Simulation summary

We ran CHGNet 0.3.0 (machine-learned potential) on BaPd2P2 (P4/mmm) (at 1 GPa) and found that its lowest optical-branch frequency at the BZ center (negative for an imaginary mode) is -89.76 cm⁻¹.
We ran PBE on Li2RuAl (F-43m) and found that its lowest optical-branch frequency at the BZ center (negative for an imaginary mode) is 243.6 cm⁻¹.
When AgBiS2 (R-3m) (+3.6% uniaxial strain along [11-20]) is calculated with WC, the lowest optical-branch frequency at the BZ center (negative for an imaginary mode) is 74.54 cm⁻¹.
We ran PBEsol on CsVBr3 (P6_3/mmc) (+3% biaxial strain in the (10-10) plane) (remark: not the ground state) and found that its lowest optical-branch frequency at the BZ center (negative for an imaginary mode) is 17.57 cm⁻¹.
When AuIn4 (C2/m) is calculated with PET-OMat-S (machine-learned potential), the lowest optical-branch frequency at the BZ center (negative for an imaginary mode) is 28.48 cm⁻¹.
We ran PET-OMat-S (machine-learned potential) on Rh4CoAl3 (P3m1) and found that its lowest optical-branch frequency at the BZ center (negative for an imaginary mode) is 54.21 cm⁻¹.
We ran PBEsol on ordered Ga0.5Al0.5As (P3m1) (-2.4% biaxial strain in the (0001) plane) and found that its lowest optical-branch frequency at the BZ center (negative for an imaginary mode) is 57.95 cm⁻¹.
When Al2NP (P3m1) is calculated with PET-OMat-S (machine-learned potential), the lowest optical-branch frequency at the BZ center (negative for an imaginary mode) is 148.8 cm⁻¹.
When ordered Hf0.5Ti0.5C (P4/mmm) is calculated with PBEsol, the lowest optical-branch frequency at the BZ center (negative for an imaginary mode) is 227.3 cm⁻¹.
When CSiO4 (C2) is calculated with MACE-MPA-0+D3(BJ) (machine-learned potential), the lowest optical-branch frequency at the BZ center (negative for an imaginary mode) is -90.66 cm⁻¹.
We ran PET-OMat-S (machine-learned potential) on Co2CuAl (P4/mmm) and found that its lowest optical-branch frequency at the BZ center (negative for an imaginary mode) is 198.7 cm⁻¹.
We ran r2SCAN on SnAu3 (I4/mmm) and found that its lowest optical-branch frequency at the BZ center (negative for an imaginary mode) is 62.95 cm⁻¹.
We ran PET-OMAD-S (machine-learned potential) on VWGeSi3 (Amm2) and found that its lowest optical-branch frequency at the BZ center (negative for an imaginary mode) is 155.7 cm⁻¹.
When Li2ZnSnS4 (I-4) is calculated with MACE-MPA-0 (machine-learned potential), the lowest optical-branch frequency at the BZ center (negative for an imaginary mode) is 99.75 cm⁻¹.
We ran PET-OMAD-S (machine-learned potential) on In2Bi (P6/mmm) and found that its lowest optical-branch frequency at the BZ center (negative for an imaginary mode) is -39.37 cm⁻¹.
When Au3Cd (Pm-3m) is calculated with PET-OMat-S (machine-learned potential), the lowest optical-branch frequency at the BZ center (negative for an imaginary mode) is 62.11 cm⁻¹.